DFT results

1. Br(ads) on bare Ru(0001), atomic adsorption, surface coverage 0.99 /nm²: r2SCAN+rVV10 (remark: this method missed its lab check) adsorption energy (negative if bound) -3.97 eV, adsorption energy (against half a free Br2 molecule) -2.80 eV
2. CH3 adsorbed on Al-terminated θ-CuAl2(001) precovered with 4.1 CH3 per nm², A = 1.46 nm²: optB88-vdW//rev-vdW-DF2 (remark: the same calculation in rev-vdW-DF2 missed its lab check on clean surfaces; the surface itself rearranges) adsorption energy (negative if bound) -2.33 eV, change in adsorption energy from the clean surface (positive if weaker) -0.03 eV
3. MoF4 surface species on a Mo3Si(110) slab with silicon termination: optB88-vdW//rev-vdW-DF2 (remark: the same calculation in rev-vdW-DF2 missed its lab check; a bond is so stretched that an adsorbate may be little more than its pieces) adsorption energy (negative if bound) -3.36 eV, formation energy (against Mo(s), HF(g) and H2(g)) -3.39 eV
4. WF6 adsorbed on hydroxylated bixbyite In2O3(111), with 3.4 bridging OH per nm², coverage 0.56 per nm², intact: rev-vdW-DF2//r2SCAN+rVV10 (remark: not checked against measurements; at best metastable, as a reacted form is lower in r2SCAN+rVV10; a bond of the surface opens) adsorption energy (negative if bound) -1.42 eV
5. SiH4 on fluorinated monoclinic ZrO2(-111) with 18.0 F/nm², associative (non-dissociative) adsorption at 0.75 nm⁻²: RPBE-D3//r2SCAN+rVV10 (remark: not checked against measurements; the surface is metastable, as it has a lower form) adsorption energy (negative if bound) -0.18 eV
6. tBuSH adsorbed on bare Cu(111), associative (non-dissociative) adsorption at 1.14 nm⁻²: rev-vdW-DF2 (remark: the same calculation in r2SCAN+rVV10 missed its lab check) adsorption energy (negative if bound) -0.83 eV
7. AlMe2Cl adsorbed on fluorinated wurtzite ZnO(0001), with 5.6 bridging F per nm², associative (non-dissociative) adsorption at 0.92 nm⁻²: RPBE-D3//r2SCAN+rVV10 (remark: not checked against measurements; the slab has an unscreened polarization field; counts from the monomer, though the vapour can be largely dimers; at best metastable, as a reacted form is lower in r2SCAN+rVV10; a bond of the surface opens) adsorption energy (negative if bound) -2.21 eV
8. AlHMe2 adsorbed on fluorinated monoclinic HfO2(-111), with 18.3 F per nm², coverage 0.76 per nm², intact: r2SCAN+rVV10 (remark: not checked against measurements; counts from the monomer, though the vapour can be largely dimers; the surface is metastable, as it has a lower form; at best metastable, as a reacted form is lower in r2SCAN+rVV10; a bond of the surface opens) adsorption energy (negative if bound) -1.78 eV
9. cyclo[CH(SiCl3)CHCHCHCH] adsorbed on Co/Si-terminated CoSi2(110): RPBE//rev-vdW-DF2 (remark: the same calculation in rev-vdW-DF2 missed its lab check) adsorption energy (negative if bound) 0.01 eV, formation energy (against HCl(g), SiH4(g), CH4(g) and H2(g)) 4.52 eV
10. PH3 adspecies on the Si termination of tetragonal MoSi2(112): RPBE//rev-vdW-DF2 (remark: the same calculation in rev-vdW-DF2 missed its lab check) adsorption energy (negative if bound) -0.24 eV
11. MoCl5 on Cl-precovered Mo(110) (5.3 Cl/nm²), A = 1.12 nm²: r2SCAN+rVV10//rev-vdW-DF2 (remark: the same calculation in rev-vdW-DF2 missed its lab check on clean surfaces; the layer rearranges into a higher form than its reference, and a lower one may exist; it may split as it lands) adsorption energy (negative if bound) -5.12 eV
12. Si(nPr)Cl3 adsorbed on Si(100)-(2×1), with one OH and one H on each dimer, and every OH on the same side of the row, associative (non-dissociative) adsorption at 0.85 nm⁻²: RPBE-D3//r2SCAN+rVV10 (remark: not checked against measurements) adsorption energy (negative if bound) -0.49 eV
13. HF/PtSi(011), Si-terminated, axes b < a < c: RPBE//rev-vdW-DF2 (remark: the same calculation in rev-vdW-DF2 missed its lab check) adsorption energy (negative if bound) -0.05 eV
14. adsorbed SiCl4 on clean AlN(10-10), associative (non-dissociative) adsorption at 1.08 nm⁻²: HSE06-D3//r2SCAN+rVV10 (remark: not checked against measurements; at best metastable, as a reacted form is lower in r2SCAN+rVV10) adsorption energy (negative if bound) -0.98 eV
15. tBuNH2 adsorbed on β-Si3N4(0001) with 6.0 NH2 and 6.0 NH per nm², coverage 0.67 per nm², intact: ωB97M-V//r2SCAN+rVV10 (remark: not checked against measurements) adsorption energy (negative if bound) -0.51 eV
16. SiF2/IrSi(011), Si-terminated, axes b < a < c: RPBE//rev-vdW-DF2 (remark: the same calculation in rev-vdW-DF2 missed its lab check) adsorption energy (negative if bound) -2.31 eV, formation energy (against HF(g), SiH4(g) and H2(g)) -3.20 eV